Calculated properties

gaseous GeH(OMe)2 (name: hydridodimethoxogermanium) was studied in ωB97X-D3(BJ), where its ZPVE equals 2.487 eV.
Within ωB97X-D3(BJ), gaseous As(O)H (name: hydridooxoarsenic) is found to have a ZPVE of 0.245 eV.
gaseous CuMe⁻ (doublet, anion of: methylcopper) was studied in ωB97X-D3(BJ), where its ZPVE equals 0.909 eV, its lowest vibrational frequency in the harmonic approximation equals 468 cm^-1 and its highest harmonic frequency equals 3059 cm^-1.
Within ωB97X-D3(BJ), gaseous Sb(OMe)3⁺ (doublet, cation of: trimethoxoantimony) is found to have a ZPVE of 3.352 eV.
gaseous GaH2(PH3)⁺ (singlet, cation of: dihydrido(phosphine)gallium) was studied in ωB97X-D3(BJ), where its ZPVE equals 1.116 eV and its highest harmonic frequency equals 2561 cm^-1.
Within ωB97X-D3(BJ), gaseous GeH3F⁻ (doublet, anion of: fluorogermane) (remark: the ion is at best metastable) is found to have a ZPVE of 0.577 eV, a lowest vibrational frequency in the harmonic approximation of 379 cm^-1 and a highest harmonic frequency of 1990 cm^-1.
Within ωB97X-D3(BJ), gaseous AlBr3(NHMe2)⁻ (doublet, anion of: tribromo(dimethylamine)aluminium) is found to have a ZPVE of 2.705 eV.
Within ωB97X-D3(BJ), gaseous Pt(OH)⁻ (singlet, anion of: hydroxoplatinum) is found to have a ZPVE of 0.328 eV.